Simulation summary

According to r²SCAN, ordered Sr0.25Ca0.75Si (Pmm2) has a DOS at the Fermi level of 0.35 per eV per atom.
According to r²SCAN, Mg2Au2Ga3 intermetallic (C2/m) has a DOS at the Fermi level of 0.26 per eV per atom.
At the r²SCAN level, Na5Cu3(PO4)4 (P-1) shows a DOS at the Fermi level of 0.072 per eV per atom.
According to r²SCAN, Sc2PdGa9 (P4/mmm) has a DOS at the Fermi level of 0.29 per eV per atom.